Simulation summary

We ran PBEsol on Ni3Si (space group Pm-3m) and found that its V/N is 10 A^3/atom. We ran rVV10 on HgSn2ZnO4 (space group P4/nmm) and found that its unit cell dimension a is 3.924 angstrom, its cell parameter along the c axis is 17.18 angstrom, its density is 7.125 g/cm³ and its average nearest-neighbor distance is 2.169 angstrom. When VCo2NiSi2 (space group Pmc21) ((001) in-plane biaxial strain of +0.8%) is calculated with PBE, the near-Fermi-level density of states (DOS, window half-width ≈ 0.4 eV) is 0.918 states/eV per atom, the near-EF spin polarization is 15.60 %, the largest atomic spin magnetic moment is 0.922 μB, the strain energy per atom is 1.347 meV/atom and the mean biaxial stress (tension positive) is 2.260 GPa. We ran PET-OMAD-S (machine-learned potential) on CuGe4Se3Te2 (space group R3m) and found that its V/N is 22 A^3/atom.